## PtIr in P4/mmm, No. 123
DFT-PBE results
volume: 15.0 Å3/atom